Computed values

[r2SCAN+rVV10, averaged at 300 K] rubidium lithium tin oxide (RbLiSn2O3) (space group R-3c): average hole effective mass = 0.44 m₀